DFT results

HSE06 predicts that Hf$_2$ZrCo$_3$ in P4/mmm has a mean density of states in a window of roughly ±0.2 eV centred on E$_F$ of 0.316 states/eV per atom, a spin polarisation in the vicinity of the Fermi level of 54.06 % and a largest single-site spin moment (m$_{max}$) of 1.626 μ_B.

r2SCAN gives Ag$_2$Au in P-3m1 a mean density of states in a window of roughly ±0.2 eV centred on E$_F$ of 0.260 states/eV per atom, an average Fermi velocity of 13.58 10⁵ m/s, a polycrystalline shear modulus in the Voigt-Reuss-Hill approximation of 27.06 GPa, an isotropic Young's modulus in the Voigt–Reuss–Hill (VRH) scheme of 75.50 GPa, an elastic stiffness coefficient c$_{11}$ of 160.2 GPa and an elastic stiffness coefficient c$_{12}$ of 102.9 GPa.

r2SCAN gives ordered NaZnGe$_{0.5}$Sn$_{0.5}$ in P-6m2 a mean density of states in a window of roughly ±0.2 eV centred on E$_F$ of 0.308 states/eV per atom.

LDA gives MnZn in P4/mmm a mean density of states in a window of roughly ±0.2 eV centred on E$_F$ of 0.840 states/eV per atom, an average Fermi velocity of 3.408 10⁵ m/s, a spin polarisation in the vicinity of the Fermi level of -56.07 % and a largest single-site spin moment (m$_{max}$) of 3.026 μ_B. In the lab, Mn0.50Zn0.50 (alloy, β1, CsCl type, Pm-3m) shows an ordered moment of 3.4 μB (for Mn, canted, total Mn moment, neutron diffraction).